Computed values

Within r²SCAN+rVV10, amorphous Se-Sb-Ga (17 at.% Sb and 7 at.% Ga, balance Se) (remark: a learned potential made the glass; this method failed its lab check; its conductivities tend to be low) is found to have a Allen-Feldman thermal conductivity (100 K) of 0.136 W/(m K), a Allen-Feldman thermal conductivity (150 K) of 0.143 W/(m K), a Allen-Feldman thermal conductivity (200 K) of 0.145 W/(m K), a Allen-Feldman thermal conductivity (250 K) of 0.147 W/(m K), a Allen-Feldman thermal conductivity (400 K) of 0.148 W/(m K) and a Allen-Feldman thermal conductivity (500 K) of 0.149 W/(m K).

Within r²SCAN+rVV10, amorphous HZO (Zr:Hf = 54:46) (remark: a learned potential made the glass; this method failed its lab check; its conductivities tend to be low) is found to have a Allen-Feldman thermal conductivity (100 K) of 0.415 W/(m K), a Allen-Feldman thermal conductivity (150 K) of 0.590 W/(m K), a Allen-Feldman thermal conductivity (200 K) of 0.720 W/(m K), a Allen-Feldman thermal conductivity (250 K) of 0.813 W/(m K), a Allen-Feldman thermal conductivity (400 K) of 0.961 W/(m K) and a Allen-Feldman thermal conductivity (500 K) of 1.01 W/(m K).

amorphous Hf44Sc44Y12 oxide was studied in r²SCAN+rVV10 (remark: a learned potential made the glass; this method failed its lab check; its conductivities tend to be low), where its Allen-Feldman thermal conductivity (600 K) equals 1.04 W/(m K).

Within r²SCAN+rVV10, amorphous tantalum bismuth titanium oxide (Bi/(Ta+Bi+Ti) = 0.34, Ti/(Ta+Bi+Ti) = 0.08) (remark: a learned potential made the glass; this method failed its lab check; its conductivities tend to be low) is found to have a Allen-Feldman thermal conductivity (100 K) of 0.303 W/(m K), a Allen-Feldman thermal conductivity (150 K) of 0.410 W/(m K), a Allen-Feldman thermal conductivity (200 K) of 0.490 W/(m K), a Allen-Feldman thermal conductivity (250 K) of 0.549 W/(m K), a Allen-Feldman thermal conductivity (400 K) of 0.648 W/(m K) and a Allen-Feldman thermal conductivity (500 K) of 0.680 W/(m K).

Within r²SCAN+rVV10, amorphous zinc indium zirconium oxide (In/(Zn+In+Zr) = 0.31, Zr/(Zn+In+Zr) = 0.23) (remark: a learned potential made the glass; this method failed its lab check; its conductivities tend to be low) is found to have a Allen-Feldman thermal conductivity (100 K) of 0.478 W/(m K), a Allen-Feldman thermal conductivity (150 K) of 0.637 W/(m K), a Allen-Feldman thermal conductivity (200 K) of 0.746 W/(m K), a Allen-Feldman thermal conductivity (250 K) of 0.820 W/(m K), a Allen-Feldman thermal conductivity (400 K) of 0.932 W/(m K) and a Allen-Feldman thermal conductivity (500 K) of 0.964 W/(m K).

amorphous S-Se-P (24 at.% Se and 13 at.% P, balance S) was studied in r²SCAN+rVV10 (remark: a learned potential made the glass; this method failed its lab check; its conductivities tend to be low), where its Allen-Feldman thermal conductivity (600 K) equals 0.141 W/(m K).

Within r²SCAN+rVV10, amorphous silicon potassium oxide (Si$_{0.88}$K$_{0.12}$O$_{1.82}$) (remark: a learned potential made the glass; the cells have voids; this method failed its lab check; its conductivities tend to be low) is found to have a Allen-Feldman thermal conductivity (600 K) of 0.991 W/(m K).

Within r²SCAN+rVV10, amorphous Ta65Al27Zr8 oxide (remark: a learned potential made the glass; this method failed its lab check; its conductivities tend to be low) is found to have a Allen-Feldman thermal conductivity (600 K) of 0.807 W/(m K).

Within r²SCAN+rVV10, amorphous Zr59Y21Ti20 oxide (remark: a learned potential made the glass; this method failed its lab check; its conductivities tend to be low) is found to have a Allen-Feldman thermal conductivity (600 K) of 1.21 W/(m K).

amorphous Sn51Ga30Hf19 oxide was studied in r²SCAN+rVV10 (remark: a learned potential made the glass; this method failed its lab check; its conductivities tend to be low), where its Allen-Feldman thermal conductivity (100 K) equals 0.421 W/(m K), its Allen-Feldman thermal conductivity (150 K) equals 0.573 W/(m K), its Allen-Feldman thermal conductivity (200 K) equals 0.682 W/(m K), its Allen-Feldman thermal conductivity (250 K) equals 0.760 W/(m K), its Allen-Feldman thermal conductivity (400 K) equals 0.886 W/(m K) and its Allen-Feldman thermal conductivity (500 K) equals 0.925 W/(m K).

amorphous Si67La33 oxide was studied in r²SCAN+rVV10 (remark: a learned potential made the glass; this method failed its lab check; its conductivities tend to be low), where its Allen-Feldman thermal conductivity (600 K) equals 0.762 W/(m K).

Within r²SCAN+rVV10, amorphous indium silicon oxide (In$_{0.8}$Si$_{0.2}$O$_{1.6}$) (remark: a learned potential made the glass; this method failed its lab check; its conductivities tend to be low) is found to have a Allen-Feldman thermal conductivity (600 K) of 0.760 W/(m K).

Within r²SCAN+rVV10, amorphous aluminum silicon oxide (Si/(Al+Si) = 0.33) (remark: a learned potential made the glass; this method failed its lab check; its conductivities tend to be low) is found to have a Allen-Feldman thermal conductivity (100 K) of 0.486 W/(m K), a Allen-Feldman thermal conductivity (150 K) of 0.734 W/(m K), a Allen-Feldman thermal conductivity (200 K) of 0.920 W/(m K), a Allen-Feldman thermal conductivity (250 K) of 1.06 W/(m K), a Allen-Feldman thermal conductivity (400 K) of 1.29 W/(m K) and a Allen-Feldman thermal conductivity (500 K) of 1.37 W/(m K).

amorphous Se-As-Ge (15 at.% As and 7 at.% Ge, balance Se) was studied in r²SCAN+rVV10 (remark: a learned potential made the glass; this method failed its lab check; its conductivities tend to be low), where its Allen-Feldman thermal conductivity (600 K) equals 0.138 W/(m K).

Within r²SCAN+rVV10, amorphous zirconium magnesium lanthanum oxide (Mg/(Zr+Mg+La) = 0.29, La/(Zr+Mg+La) = 0.14) (remark: a learned potential made the glass; this method failed its lab check; its conductivities tend to be low) is found to have a Allen-Feldman thermal conductivity (100 K) of 0.450 W/(m K), a Allen-Feldman thermal conductivity (150 K) of 0.652 W/(m K), a Allen-Feldman thermal conductivity (200 K) of 0.795 W/(m K), a Allen-Feldman thermal conductivity (250 K) of 0.893 W/(m K), a Allen-Feldman thermal conductivity (400 K) of 1.04 W/(m K) and a Allen-Feldman thermal conductivity (500 K) of 1.08 W/(m K).

Within r²SCAN+rVV10, amorphous S-As-Ag (17 at.% As and 10 at.% Ag, balance S) (remark: a learned potential made the glass; this method failed its lab check; its conductivities tend to be low) is found to have a Allen-Feldman thermal conductivity (100 K) of 0.162 W/(m K), a Allen-Feldman thermal conductivity (150 K) of 0.175 W/(m K), a Allen-Feldman thermal conductivity (200 K) of 0.180 W/(m K), a Allen-Feldman thermal conductivity (250 K) of 0.183 W/(m K), a Allen-Feldman thermal conductivity (400 K) of 0.186 W/(m K) and a Allen-Feldman thermal conductivity (500 K) of 0.187 W/(m K).

amorphous AlHfSiON (30.2 at.% Al, 7.8 at.% Hf, 5.2 at.% Si, 28.4 at.% O and 28.4 at.% N) was studied in r²SCAN+rVV10 (remark: a learned potential made the glass; this method failed its lab check; its conductivities tend to be low), where its Allen-Feldman thermal conductivity (600 K) equals 1.40 W/(m K).

Within r²SCAN+rVV10, amorphous Si64N18C10H8 at 2.535 g/cm³ (remark: a learned potential made the glass; this method failed its lab check; its conductivities tend to be low) is found to have a Allen-Feldman thermal conductivity (600 K) of 0.917 W/(m K).

Within r²SCAN+rVV10, amorphous hafnium yttrium titanium oxide (Y/(Hf+Y+Ti) = 0.35, Ti/(Hf+Y+Ti) = 0.21) (remark: a learned potential made the glass; this method failed its lab check; its conductivities tend to be low) is found to have a Allen-Feldman thermal conductivity (100 K) of 0.421 W/(m K), a Allen-Feldman thermal conductivity (150 K) of 0.589 W/(m K), a Allen-Feldman thermal conductivity (200 K) of 0.713 W/(m K), a Allen-Feldman thermal conductivity (250 K) of 0.802 W/(m K), a Allen-Feldman thermal conductivity (400 K) of 0.945 W/(m K) and a Allen-Feldman thermal conductivity (500 K) of 0.988 W/(m K).

Within r²SCAN+rVV10, amorphous HfSiZrON (27.5 at.% Hf, 5.4 at.% Si, 2.9 at.% Zr, 50.2 at.% O and 14.1 at.% N) (remark: a learned potential made the glass; this method failed its lab check; its conductivities tend to be low) is found to have a Allen-Feldman thermal conductivity (600 K) of 0.853 W/(m K).

non-crystalline Zr₂₂Sr₁₉.₅O₄₈.₆N₉.₉ was studied in r²SCAN+rVV10 (remark: a learned potential made the glass; this method failed its lab check; its conductivities tend to be low), where its Allen-Feldman thermal conductivity (600 K) equals 0.822 W/(m K).

amorphous B51Ti25Al24 oxide was studied in r²SCAN+rVV10 (remark: a learned potential made the glass; this method failed its lab check; its conductivities tend to be low), where its Allen-Feldman thermal conductivity (600 K) equals 1.04 W/(m K).

Within r²SCAN+rVV10, amorphous Zn62Ga38 oxide (remark: a learned potential made the glass; this method failed its lab check; its conductivities tend to be low) is found to have a Allen-Feldman thermal conductivity (600 K) of 0.884 W/(m K).

Within r²SCAN+rVV10, amorphous Ta64Si23Hf13 oxide (remark: a learned potential made the glass; this method failed its lab check; its conductivities tend to be low) is found to have a Allen-Feldman thermal conductivity (100 K) of 0.324 W/(m K), a Allen-Feldman thermal conductivity (150 K) of 0.431 W/(m K), a Allen-Feldman thermal conductivity (200 K) of 0.509 W/(m K), a Allen-Feldman thermal conductivity (250 K) of 0.568 W/(m K), a Allen-Feldman thermal conductivity (400 K) of 0.677 W/(m K) and a Allen-Feldman thermal conductivity (500 K) of 0.716 W/(m K).